{"compound": "P- and S-doped ZnTe (N_P = 10^18.8 cm⁻³, N_S = 10^17.5 cm⁻³, T_growth = 900 °C, anion share = 0.1)", "method": "VASP (PBEsol with hybrid band edges)", "base-10 logarithm of the hole concentration per cm³": 18.78, "log10(compensating charge concentration [cm^-3])": 17.43, "supersaturation Δμ [eV]": -0.224}
{"compound": "Al-doped 4H-SiC (N_Al = 10^19.25 cm⁻³, T_growth = 1870 °C, anion share = 1)", "method": "Our DFT code (r²SCAN)", "base-10 logarithm of the hole concentration per cm³": 18.49, "log10(compensating charge concentration [cm^-3])": 13.2, "supersaturation Δμ [eV]": -0.937}